strained cells' stresses (r²SCAN+rVV10) run on rock-salt PbTe in Fm-3m, temperature: 300, bands: hse06, carriers: holes, doping: 19 finished: AMSET input longitudinal modulus = 81 GPa
Meep, on r²SCAN+U with the gap of HSE06 run on Ag2CuO4 in P21/c, gap: HSE06 finished: mask's best-focus shift between two pitches = 8.8 nm, dense-line contrast of the mask = 98.0 %